## trigonal Au2CuSn3 [P-31m]
revPBE+D3(BJ) results
density of electronic states g(E) within roughly 0.4 eV on either side of the Fermi level: 0.344 states/eV per atom
shear modulus (VRH average): 29.73 GPa
modulus of elasticity (Hill average): 80.45 GPa
C11: 117.8 GPa
C12: 83.27 GPa
C13: 61.51 GPa